an N vacancy near the interface of Si2N2O on Si(001) (2.6 Å into the amorphous Si2N2O from interface 2, at a site bonded to 3 Si) was studied in HSE06 (remark: one site in one model; one charge is only metastable; the defect moves or rebonds away from this site; a lower state of another sort isn't counted; this method missed its lab check), where its transition level above valence band of Si (0/-1) equals 1.41 eV, its transition level below conduction band of Si (0/-1) equals -0.28 eV, its transition level above valence band of amorphous Si2N2O (0/-1) equals 3.10 eV and its transition level below conduction band of amorphous Si2N2O (0/-1) equals 1.91 eV.

the aqueous oxidation of the Si-Si bond of SiH2(OH)-SiH2OH (a cluster model of silicon) by HO2⁻ (3 further explicit waters, etchant at 1 mol/L, multistep oxidation) was studied in DLPNO-CCSD(T)/CBS//B3LYP-D4 plus ωB97M-V/SMD solvation (remark: this method missed its lab check), where its Gibbs energy of the reactant complex relative to the separated reactants (25 °C) equals -16.1 kJ/mol, its Gibbs energy of the first transition state relative to the separated reactants (Si-O forms, 25 °C) equals 9.2 kJ/mol, its Gibbs energy of the intermediate relative to the separated reactants (adduct, 25 °C) equals -7.0 kJ/mol, its Gibbs energy of the second transition state relative to the separated reactants (Si-O forms, Si-Si breaks, O-O breaks and H transfer, 25 °C) equals 11.3 kJ/mol and its Gibbs energy of the product complex relative to the separated reactants (25 °C) equals -599.7 kJ/mol.